Simulation summary

Formula	Symmetry	System	Method	Remark	Smallest eigenvalue of the on-site force-constant matrix of H [eV/Å²]	Intermediate principal value of the onsite force-constant tensor Φ<sub>ii</sub> of the hydrogen atom [eV/Å²]	Maximum principal value of the onsite force-constant tensor Φ<sub>ii</sub> of the hydrogen atom [eV/Å²]
zinc-blende AlAs	F-43m	interstitial H atom, net charge +1 e	GGA-PBEsol	rough, as an atom is too loosely held to be harmonic	0.2	0.3	15.0